Calculated properties

Vacancy-assisted silver migration in Ru-Ti compound RuTi in Pm$\bar{3}$m (substituting for Ru, as a complex with a vacant Ru site) was studied in r²SCAN (remark: not checked against measurements), where its vacancy–solute binding energy, positive for attraction equals 0.10 eV.
Within DD-RSH-CAM, $\mathrm{C_{Sn}}$ in inverse spinel Zn$_2$SnO$_4$ in P4$_1$22 (remark: this charge state isn't settled) is found to have a shortest C–O bond length, q = +4 of 1.26 Å, an off-center displacement of C (charge state +4) of 1.33 Å, a shortest C–O bond length, q = +1 of 1.27 Å, an off-center displacement of C (charge state +1) of 1.20 Å, a shortest C–O bond length, q = 0 of 1.26 Å and an off-center displacement of C (charge state 0) of 1.22 Å.
Within ωB97M-V//ωB97X-D3(BJ), the gas-phase protolysis Ga(CH3)3 + HN(CH3)2 → Ga(N(CH3)2)(CH3)2 + CH4 (remark: this method missed its lab check on activation energies) is found to have an activation enthalpy at 298 K relative to the separated reactants on the singlet surface of 54.7 kJ/mol.
the first intermediate in the aqueous cleavage of the Ti-N bond of Ti(OH)3-NHTi(OH)3 (a cluster model of the oxidised surface of a nitride of Ti) by H2O2 (keeping its O-O bond) (3 further explicit waters, etchant at 1 mol/L, a path on which the metal first binds the new group; at this point: with the bond whole and a new group other than water on the metal) was studied in ωB97M-V/SMD//B3LYP-D4, where its WBI of the Ti–N bond to the leaving group equals 0.61.
An O atom (bonded to 3 Ga and 1 Zn; 3.63 Å from the defect) at an O vacancy (charge 0; the missing O was bonded to 3 Ga; nearest metals Ga at 1.5 Å, Ga at 1.6 Å, Ga at 2.2 Å, Ga at 3.1 Å and Zn at 3.5 Å) in amorphous GaZnO_x (Ga/Zn = 5/1) was studied in r²SCAN (remark: such values missed their lab check; a learned potential made the glass), where its C_Q (e²qQ/h) of ¹⁷O equals -1.70 MHz and its electric field gradient asymmetry parameter equals 0.70.
an added Zn atom in a-Cu$_{50}$Zr$_{50}$ (largest interstitial voids as initial sites, relaxed, arithmetic mean over sites) was studied in RPBE on r2SCAN geometries (remark: the same calculation in r2SCAN missed its lab check; a learned potential made the glass; other atoms move most in some hops; single hops understate the barrier to diffusion), where its lowest single-hop migration barrier equals 0.63 eV.
polar orthorhombic ZrO$_2$ (space group 29) with a cation-site Sn fraction of 6.25% ((001) film, in-plane biaxial strain +2%, a single quasi-random Zr$_{30}$Sn$_2$O$_{64}$ configuration) was studied in HSE06 on r2SCAN+rVV10 geometries (remark: not checked against measurements), where its theoretical bandgap (counting any defect levels) equals 5.3 eV.
a free-standing 6-cation-layer film of hexagonal P-3m1 La$_2$O$_3$ with (01$\bar{1}$1) faces (Miller-indexed on a 3.9 × 3.9 × 6.1 Å cell, 2×1 surface supercell, 1 × (1 O → 2 Cl) on each face per 55 Å² cell) was studied in r2SCAN+rVV10 (remark: not checked against measurements), where its cation layer 1–2 spacing change vs. bulk (layer 1 at surface, avg. of both sides) equals -0.6 %, its cation layer 2–3 spacing change vs. bulk (layer 1 at surface, avg. of both sides) equals 2.1 % and its cation layer 3–4 spacing change vs. bulk (layer 1 at surface, avg. of both sides) equals -0.6 %.
A surface Ti atom (bonded to 5 O, and to F of the adsorbate; 1.6 Å below the adsorbate-free surface's top heavy atom) beside reacted HF (split into F (on Ti) and H (on O)) on hydroxylated anatase TiO2(001), with 4.7 terminal OH per nm² (coverage 0.78 per nm²) was studied in PBEsol ΔSCF on r2SCAN+rVV10 geometries (remark: its lab check passed, but had no case like this; the real surface's full reconstruction is left out; its calibration, in a metal, may not carry over; other products may be lower; less sure for a transition metal in a compound), where its E$_B$(Ti 2p3/2) (adsorbate-free surface E$_{vac}$ = 0, calibrated to one experimental line) equals 463.28 eV.
The ligand transfer F* + Ga(CH3)3 → CH3* + GaF(CH3)2, which hands CH3 to a top Zr atom (originally bonded to 5 F and 3 O) on fluorinated m-ZrO$_2$($\bar{1}$11), F areal density 18.0 × 10¹⁴ cm⁻² (simulation cell with a 1.33 nm² cross-section parallel to the surface) was studied in r2SCAN+rVV10 (remark: this method missed its lab check on barriers; a lower path may exist; the starting site has a lower form; the surface is metastable, as it has a lower form), where its barrier height measured from the adsorbed state equals 0.61 eV, its transition-state energy relative to the separated reactants equals 0.04 eV and its transition-state energy relative to the adsorbed products equals 0.51 eV.
Within HSE06, a nearest-neighbor $\mathrm{C_{O}}$–$\mathrm{V_{O}}$ pair in beta-Ga$_2$O$_3$ in C2/m (charge -1, spin 1/2, on the O site with 3 Ga at a mean 1.91 Å and the O site with 4 Ga at a mean 2.01 Å, about Cs symmetry, nucleus: O with 3 Ga at 1.83 to 1.95 Å, 4.31 Å from the atom with the most spin) (remark: this charge is never the stable one) is found to have a ¹⁷O principal hyperfine coupling constant (smallest in magnitude) of -5.65 MHz, a ¹⁷O principal hyperfine coupling constant (middle by magnitude) of -5.68 MHz, a largest-magnitude principal value of the ¹⁷O hyperfine tensor of -7.87 MHz and a core spin-polarisation contribution to A$_{iso}$(¹⁷O) of 0.44 MHz.
Within r2SCAN+rVV10, Ge(111):H (1 ML H on the top Ge atoms) after adsorption of 21.7 O per nm² (simulation cell with a 1.25 nm² cross-section parallel to the surface) (remark: a rebuilt layer, which a real surface needn't reach; from a provisional projection) is found to have a mean O-Ge ICOHP for added O bonded to 1 Ge and 1 H of -8.13 eV, an avg. O–Ge ICOBI, added O coordinated by 1 Ge and 1 H atoms of 0.84, an average O–H ICOHP of added O atoms bonded to 1 Ge and 1 H of -9.22 eV and a mean ICOBI bond order per O–H bond for added O bonded to 1 Ge and 1 H of 0.73.
A nearest-neighbor $\mathrm{Cu_{Zn}}$–$\mathrm{Ga_{Zn}}$ pair in B4 ZnO (charge +1, spin 1/2, about C1 symmetry, nucleus: Zn with 4 O at 1.96 to 1.99 Å, 3.17 Å from the atom with the most spin) was studied in HSE06, where its ⁶⁷Zn quadrupolar coupling constant C$_Q$ equals -3.37 MHz, its asymmetry parameter η equals 0.86, its spin-up minus spin-down electron count in the atom's Voronoi cell equals 0.001 electrons and its d-orbital spin population in the atom's PAW sphere equals 0.001 electrons.
an added Mo atom in a-La$_2$Si$_2$O$_7$ (charge state q = +5, lowest-energy site per supercell, averaged over supercells) was studied in r²SCAN (remark: a learned potential made the glass), where its Bader charge of Mo equals 2.52 e and its net spin moment equals 1 Bohr magnetons.
An O atom (bonded to 2 Ga and 1 Zn; 2.92 Å from the defect) at an O vacancy (charge 0; the missing O was bonded to 1 Ga and 3 Zn; nearest metals Zn at 1.5 Å, Ga at 2.2 Å, Zn at 2.4 Å, Zn at 2.6 Å and Ga at 3.1 Å) in amorphous In-Ga-Zn-O (In:Ga:Zn = 1:3:6) was studied in r²SCAN (remark: such values missed their lab check; a learned potential made the glass; it may ionize in a larger cell), where its C_Q (e²qQ/h) of ¹⁷O equals 4.01 MHz and its electric field gradient asymmetry parameter equals 0.69.
Within PBEsol, the band of the bend of OH bonded to two Al (the 5th highest in wavenumber of 7 such; 2 modes per cell) at the reacting site before the step O-H* + (O)2MoF4* → (O)3MoF3* + HF (earlier: MoF6 binds at O-H and loses F as HF, then the grafted group loses F as HF to another O-H) on hydroxylated α-Al2O3(0001), with 15.3 bridging OH per nm² (1.4 nm² cell) (remark: such values missed their lab check in r2SCAN+rVV10; less sure, as it couples to atoms that were held) is found to have a harmonic band position averaged over modes with intensities as weights of 771 cm⁻¹.
Within r2SCAN+rVV10, a C atom (in a molecule with no bond to the surface; bonded to 3 H and O) of intact adsorbed Hf(MeCp)2Me(OMe) on amorphous SiO2 with 4.1 Si-CH3 per nm² (coverage 0.69 per nm²) (remark: one small patch, and a learned potential made the glass) is found to have a height h above the top non-H atom of the adsorbate-free slab of -1.1 Å.
Hf-site-substituted SrHfO$_3$ in the perovskite structure (4 Sn per 8 f.u.) (single SQS, zero stress, space group P$\bar{1}$, pseudocubic axes a ≤ b ≤ c) was studied in LDA (remark: the same calculation in r2SCAN+rVV10 missed its lab check), where its polar soft-mode frequency ω$_{SM}$ along a equals 140 cm⁻¹, its soft-mode frequency (E ∥ b) equals 147 cm⁻¹, its wavenumber of the soft transverse optical phonon polarised along c equals 226 cm⁻¹, its soft-mode fraction of the ionic dielectric constant along a equals 0.18, its relative weight of the soft mode in the phonon part of the permittivity (E ∥ b) equals 0.14 and its soft-mode dielectric strength normalised to the sum over all polar phonons (E ∥ c) equals 0.19.
Within PBEsol on rescaled r2SCAN geometries, an unsupported (101) film with a thickness of 1.88 nm, made of Os-Al compound Os$_2$Al$_3$ in I4/mmm (31 atomic planes, both surfaces truncated at the Al plane 0.59 Å above the next Al plane, current in the [1$\bar{1}$$\bar{1}$] direction at 300 K) (remark: not checked against measurements; functionals differ widely on its moments) is found to have a ballistic Landauer conductance per width of 6.37 G₀/nm, a specific ballistic conductance G$_b$/A of 0.263 ×10¹⁵ S/m², a Sharvin conductance per unit area relative to the bulk value of 0.847 and a fraction of bulk conductivity at the same constant scattering time of 0.560.
Within harmonic transition-state theory on r2SCAN+rVV10//rev-vdW-DF2, the reaction Ru(dmbd)(CO)3* → Ru(CO)3* + dmbd* on Al-terminated RuAl(100) precovered with 1.2 dmbd per nm² (1.61 nm² cell, dmbd: 2,3-dimethylbutadiene) (remark: the same calculation in rev-vdW-DF2 missed its lab check on clean surfaces' barriers; may be too fast, as any rise to the separated fragments isn't counted) is found to have a log10 k$_{fwd}$ (s⁻¹) at 200 °C of 5.9, a log10 k$_{fwd}$ (s⁻¹) at 300 °C of 7.2 and a log10 k$_{fwd}$ (s⁻¹) at 400 °C of 8.2.
Within HSE06-D3(BJ)//r2SCAN+rVV10 with a ωB97M-V cluster correction, the etch step (*Si)SiF3 + *Ge-F → *Si-*Ge + SiF4(g), where the two that stay were already bonded before the step (SiF4 leaving, with a neighbour's F; once the site has reacted with 2 F2) on Si$_{0.5}$Ge$_{0.5}$(100)(2×1) with two F per dimer (one on each atom) (Si center with initial d(Si–F) = 1.56, 1.58, 1.60 Å and d(Si–Si) = 2.33 Å, breaking the 2.33 Å bond, cell area 1.22 nm²) (remark: r2SCAN+rVV10 missed its lab check on barriers; may include the relief of strain in an etched pit; one random arrangement of the alloy) is found to have a backward activation energy E$_a$,b (adsorbed products as reference) of 0.95 eV.
the reaction Ti(N(CH3)2)4(g) + 6 Al(CH3)2Cl(g) + 5/2 H2(g) → Al3Ti(s) + 3 Al(CH3)Cl2(g) + 4 CH3NCH2(g) + 9 CH4(g) was studied in optB88-vdW//rev-vdW-DF2 (remark: this method missed its lab check, putting depositions too far uphill), where its reaction energy (electronic) equals 0.21 eV, its Δ$_r$G at 200 °C, p$_i$ = 1 bar for every gas equals -2.92 eV, its Δ$_r$G at 300 °C, p$_i$ = 1 bar for every gas equals -3.59 eV and its Δ$_r$G at 400 °C, p$_i$ = 1 bar for every gas equals -4.23 eV.
Within HSE06 on r2SCAN geometries, an O atom (bonded to 2 Ga and 2 Zn; 2.64 Å from the defect) at an O vacancy holding one H (charge +1; as H on metal; the missing O was bonded to 1 In, 1 Ga and 2 Zn; nearest metals Zn at 1.9 Å, Zn at 1.9 Å, In at 2.2 Å, Ga at 2.5 Å and Ga at 3.6 Å) in amorphous In-Ga-Zn oxide (In:Ga:Zn = 1:4:1) (remark: such values missed their lab check; a learned potential made the glass) is found to have a C_Q (e²qQ/h) of ¹⁷O of 4.56 MHz.
A Zn atom (bonded to 4 O; 3.39 Å from the defect) at an O vacancy (charge 0; the missing O was bonded to 1 Ga and 3 Zn; nearest metals Ga at 1.4 Å, Zn at 1.7 Å, Zn at 2.0 Å, Zn at 2.3 Å and Zn at 3.4 Å) in amorphous GaZnO_x (Ga/Zn = 1/5) was studied in r²SCAN (remark: such values missed their lab check; a learned potential made the glass), where its ⁶⁷Zn quadrupolar coupling constant C_Q equals -11.1 MHz and its electric field gradient asymmetry parameter equals 0.44.
$\mathrm{W_{i}}$ in zincblende GaAs (spin magnetic moments of 2 and 1 μB in charge states +2 and +1, respectively) was studied in DD-r2SCAN (remark: such barriers missed their lab check, and real ones can be far lower), where its Marcus electron-capture barrier, q = +2 equals 0.76 eV and its Marcus barrier height for hole trapping at the defect with charge +1 equals 0.12 eV.
Within HSE06, $\mathrm{Nb_{Ga}}$ in zincblende GaP in F$\bar{4}$3m (charge +1, spin 1/2, about D2d symmetry, nucleus: P with 4 Ga at 2.35 to 2.37 Å, 5.94 Å from the atom with the most spin, mean of 4 alike) (remark: the isotropic part lacks core polarization) is found to have a ³¹P principal hyperfine coupling constant (smallest in magnitude) of -0.67 MHz, an intermediate-magnitude principal value of the ³¹P hyperfine tensor of -0.68 MHz and a largest-magnitude principal value of the ³¹P hyperfine tensor of -2.75 MHz.
Cd-doped InAlP$_2$ (P-4m2, 6.25% of Al sites substituted, 6.8×10²⁰ cm⁻³) (atomically ordered alloy, neutral dopants on a regular lattice, r2SCAN cell of the dopant-free crystal, SOC off) was studied in TASK on r2SCAN geometries (remark: not checked against measurements), where its root-mean-square matrix element for hole scattering by dopants, multiplied by the cell volume, at wavevector transfer 0.55 Å⁻¹ and 0.19 eV from the band edge equals 73 eV Å³.
layered hexagonal phase of GaN containing beryllium at 16.7% and titanium at 16.7% of the cation sites, constrained to stay flat (relaxed lattice parameters and positions (zero stress), one Ga$_{32}$Be$_8$Ti$_8$N$_{48}$ SQS, no configurational averaging) was studied in r2SCAN+rVV10, where its effective CN of Ga equals 3.6, its average length of bonds to Ga equals 1.937 Å, its effective CN of Be equals 3.0, its average length of bonds to Be equals 1.754 Å, its effective CN of Ti equals 4.0 and its average length of bonds to Ti equals 1.947 Å.
gaseous TeEt2 (name: diethyltellurium) was studied in binary-encounter-Bethe (BEB) theory on G0W0 levels//ωB97X-D3(BJ) (remark: not checked against measurements), where its electron energy at which the ionization cross section peaks equals 63 eV.
substitutional Ru at an Al site of the coincidence interface joining Al-terminated θ-phase CuAl$_2$(001) to Ta-terminated WC-structured TaN(0001) (area per solute 1.08 nm², supercell with 3:15 surface cells, rotation angle 15°, in-plane strains in TaN of 0.1% and -3.7%) was studied in PBEsol (remark: not checked against measurements; an idealized interface, with no sites tried inside the TaN), where its E$_{seg}$ at the most stable segregation site, relative to a substitutional site in bulk CuAl$_2$ (negative if bound) equals -0.99 eV.
Within PBEsol on HSE06 geometries, a nearest-neighbor $\mathrm{Al_{Hf}}$–$\mathrm{N_{O}}$ pair in ordered Hf$_{0.5}$Zr$_{0.5}$O$_2$ in Pc (polar orthorhombic phase, Hf and Zr in alternate (001) planes, charge +3, spin 1/2, on the O site with 2 Hf and 1 Zr at a mean 2.11 Å, about C1 symmetry, nucleus: Zr with 7 O at 2.09 to 2.28 Å, 3.19 Å from the atom with the most spin) is found to have a C$_Q$(⁹¹Zr) of -30.4 MHz and a spin-up minus spin-down electron count in the atom's Voronoi cell of 0.008 electrons.
Within rev-vdW-DF2 on r2SCAN+rVV10 geometries, the reaction Si-O + HCl → Si-Cl + H-O of one molecule with one Si-O bond in amorphous La2Si2O7 (mean over 2 typical bonds) (remark: the same calculation in r2SCAN+rVV10 missed its lab check on reaction energies; a learned potential made the glass; the search is unsure in glasses with a metal; many such bonds gave no path; at some sites it includes a lasting rearrangement of the glass) is found to have an energy change on reaction, starting from the free gas and the gas-free glass (negative when favoured) of 2.07 eV.